Task: estimate the PBEsol on HSE06 geometries result for C_Al-C_Al in alpha-Al2O3 (R-3c, rhombohedral) (charge +3, spin 1/2, about C1 symmetry, nucleus: O with 3 Al at 1.80 to 1.84 Å, 2.63 Å from the atom with the most spin).
Answer: a_iso(¹⁷O) -6.64 MHz, ¹⁷O dipolar hyperfine coupling T (A∥ = a_iso + 2T) -9.55 MHz, ¹⁷O quadrupole coupling constant 3.40 MHz and Voronoi spin population of the atom 0.059 electrons

Task: estimate the r²SCAN on HSE06 geometries result for Mg_Hf-Mg_Hf in HfO2 (Pca21, orthorhombic) (charge -1, spin 1/2, about C1 symmetry, nucleus: O with 1 O at 1.33 Å, 1 Mg at 2.06 Å and 1 Hf at 2.30 Å, with the most spin) (remark: this charge is never the stable one; the electron may be partly the host's own; in a test radical the isotropic part was over 25% off the all-electron value).
Answer: a_iso(¹⁷O) -62.9 MHz and ¹⁷O dipolar hyperfine coupling T (A∥ = a_iso + 2T) -81.1 MHz

Q: What does PBEsol on HSE06 geometries give for Ga on Zr's site in monoclinic ZrO2 (P21/c) (charge +2, spin 3/2, about C1 symmetry, nucleus: O with 3 Zr at 2.18 to 2.24 Å, 2.62 Å from the atom with the most spin) (remark: a lower, rearranged state exists)?
A: The a_iso(¹⁷O) is -7.83 MHz, the ¹⁷O dipolar hyperfine coupling T (A∥ = a_iso + 2T) is -28.0 MHz, the ¹⁷O quadrupole coupling constant is -8.15 MHz and the Voronoi spin population of the atom is 0.556 electrons.